DFT results

Within r2SCAN on r2SCAN+rVV10 geometries, the reaction Si-H + NH3 → Si-NH2 + H2 of one molecule with one Si-H bond in hydrogenated amorphous silicon carbonitride (SiCN:H) with 39% H (modelled as Si36N22C28H54) (at one 1.5 Å bond picked for a low transition state, with the attacked Si bonded to 2 H, 1 N and 1 C, and the leaving H to 1 Si) (remark: not checked against measurements; the glass is a bond-switching model) is found to have an energy of the molecule beside the bond before it reacts (relative to the free gas and the empty glass) of -0.21 eV.
Within PBE0-D3(BJ) on r2SCAN+rVV10 geometries, the reaction Si-O + H2O → Si-OH + H-O of one molecule with one Si-O bond in glassy SiO<sub>2</sub> of low density (at one 1.63 Å bond picked as typical, with the attacked Si bonded to 4 O, and the leaving O to 2 Si at an angle of 136° to the bond) (remark: not checked against measurements; the glass is a bond-switching model) is found to have an energy of the molecule beside the bond before it reacts (relative to the free gas and the empty glass) of -0.05 eV.